Calculated properties

compound & symmetry & system & theory & calculated band gap [eV] & expt. \\
\hline
zinc-blende BP & F-43m & +1.2% uniaxial strain along [111] & GW (G₀W₀@PBEsol) & 1.86 & unstrained BP (zinc blende, F-43m): band gap 2.0 eV \\